DFT results

monoclinic Ca4PSbBr2 (P2/m), in the unit cell of Ca4PAsBr2 | DFT (r2SCAN) | lowest optical phonon at the zone centre (negative if imaginary) 55.14 cm⁻¹
rhombohedral LiScPb2O6 (R3) | MACE-MPA-0 (machine-learned potential) | lowest optical phonon at the zone centre (negative if imaginary) 107.0 cm⁻¹
cubic IrGaGe (F-43m) | DFT-PBEsol | lowest optical phonon at the zone centre (negative if imaginary) 163.1 cm⁻¹
TiAl3-type VPt3, +3% equibiaxial strain in (100) | MEAM (force field) | lowest optical phonon at the zone centre (negative if imaginary) 119.5 cm⁻¹
CrB-type YSi (Cmcm) | HISS | lowest optical phonon at the zone centre (negative if imaginary) 159.3 cm⁻¹
hexagonal aluminium (P6/mmm) | MACE-MPA-0 (machine-learned potential) | lowest optical phonon at the zone centre (negative if imaginary) -66.59 cm⁻¹
tetragonal BiScO2S (P4mm) | SevenNet-l3i5 (machine-learned potential) | lowest optical phonon at the zone centre (negative if imaginary) 59.05 cm⁻¹
monoclinic In4O5Te (C2/m) | DFT (r2SCAN) | lowest optical phonon at the zone centre (negative if imaginary) -84.33 cm⁻¹
WCu2Al (P4mm) | DFT-PBEsol | lowest optical phonon at the zone centre (negative if imaginary) 120.7 cm⁻¹ | resistivity from phonons at 300 K (in the basal plane) 13.05 μΩ cm | resistivity from phonons at 300 K (along c) 19.98 μΩ cm | electron-phonon coupling constant λ 0.387 | electrons' mean free path at 300 K 9.908 nm
rhombohedral KMg4Bi3 (R-3m) | hybrid DFT (HSE06) | lowest optical phonon at the zone centre (negative if imaginary) 36.56 cm⁻¹
tetragonal TaRhNi2 (I4/mmm) | MACE-MPA-0 (machine-learned potential) | lowest optical phonon at the zone centre (negative if imaginary) 111.5 cm⁻¹
trigonal CaMn2As2 (P-3m1), +3% equibiaxial strain in (0001) | DFT (r2SCAN) (remark: not the ground state) | lowest optical phonon at the zone centre (negative if imaginary) 88.80 cm⁻¹
cubic Al3BN4 (P-43m), under an applied pressure of 1.5 GPa | DFT (r2SCAN) | lowest optical phonon at the zone centre (negative if imaginary) 350.4 cm⁻¹ | mean electronic relative permittivity 4.480 | long-wavelength refractive index (mean over directions) 2.117 | birefringence (extraordinary less ordinary index) 0.000
orthorhombic tungsten diphosphide, +2% (001) biaxial strain, out-of-plane dimension fixed | PET-OMAD-S (machine-learned potential) | lowest optical phonon at the zone centre (negative if imaginary) 139.8 cm⁻¹
trigonal ScGeIO6 (P312), in the unit cell of ScPbIO6 | DFT-PBEsol | lowest optical phonon at the zone centre (negative if imaginary) -154.2 cm⁻¹
orthorhombic MgLa2 (Cmcm) | DFT (r2SCAN) | lowest optical phonon at the zone centre (negative if imaginary) 25.18 cm⁻¹
tetragonal tungsten hemiboride (I4/mcm), ε = +4.5% along [100], all other strain components zero | DFT-PBEsol | lowest optical phonon at the zone centre (negative if imaginary) -77.79 cm⁻¹
tetragonal Ga2SbTe4 (I4/m) | DFT (r2SCAN) | lowest optical phonon at the zone centre (negative if imaginary) -98.46 cm⁻¹
γ''-NbNi3 (I4/mmm), +1% uniaxial strain along [001] | PET-OMat-S (machine-learned potential) | lowest optical phonon at the zone centre (negative if imaginary) 167.2 cm⁻¹
tetragonal yttrium disilicide (I4/mmm) | DFT-PBEsol | lowest optical phonon at the zone centre (negative if imaginary) 178.7 cm⁻¹
rhombohedral IrPt3Rh4 (R-3m) | DFT-PBEsol | lowest optical phonon at the zone centre (negative if imaginary) 105.4 cm⁻¹
AuSn2Sb (R-3m), +3% biaxial strain in the (0001) plane | AM05 | lowest optical phonon at the zone centre (negative if imaginary) 61.85 cm⁻¹
tetragonal V2Pt3Zn (P4/mmm), uniaxial [001] strain of -0.75% | DFT-PBEsol | lowest optical phonon at the zone centre (negative if imaginary) 68.50 cm⁻¹
rhombohedral CuPt (R-3m) | SevenNet-l3i5 (machine-learned potential) | lowest optical phonon at the zone centre (negative if imaginary) 60.18 cm⁻¹